Computed values

crystal	space group	system	theory	remark	result
Ga3 La2 Pd4 Si1	C222, no. 21	neutral Vac$_{\mathrm{Pd}}$ (site 3 of 3), supercell size: 30 atoms	DFT-HSE06	-	density of states within about 0.4 eV of the Fermi energy 0.500 states/eV per atom
VMnRuCo	F-43m	(110) surface, 8.2 Å film	TM	doubtful	density of states within about 0.2 eV of the Fermi energy 0.914 states/eV per atom; spin polarisation in the vicinity of the Fermi level 2.87 %; maximum local spin moment 3.690 Bohr magnetons